Within DFT-r2SCAN, MgCdHg2S4 (Pmm2) (on the lattice of MgCdHg2Se4) is found to have a shear modulus (VRH average) of 18.60 GPa, a VRH Young's modulus of 46.42 GPa, an isotropic Poisson ratio (VRH) of 0.248, a polycrystalline longitudinal sound velocity of 3.385 km/s and a vt (polycrystal) of 1.960 km/s.
Mn3Ni5 (I4/mmm) was studied in MACE-MPA-0 (machine-learned potential), where its shear modulus (VRH average) equals 52.36 GPa, its VRH Young's modulus equals 141.6 GPa, its elastic stiffness constant C11 equals 287.2 GPa, its elastic stiffness constant C12 equals 34.87 GPa, its elastic stiffness constant C13 equals 153.7 GPa and its elastic stiffness constant C33 equals 176.2 GPa.